At the TASK level, an O vacancy close to the interface of polar 4H-SiC surfaces with nitrided SiO₂ (0.9 Å into the amorphous SiO2 from interface 1, the Si face, (0001), of 4H-SiC against nitrided SiO2) (remark: one site in one model; shallow levels aren't counted) shows a stable net charge throughout the forbidden gap of the 4H polytype of SiC of 0.00 e.